First-principles data

Compound; Space group; Theory; ΔE_mix vs. Fm-3m UN and Fm-3m HfN [meV atom⁻¹]; Isotropic Poisson ratio (VRH); Isotropic aggregate VP [km/s]; Polycrystalline transverse sound velocity [km/s]; Debye temperature from elastic constants [K]
HfU3N4; Pm-3m; LDA; -6.559; 0.321; 5.204; 2.670; 378.3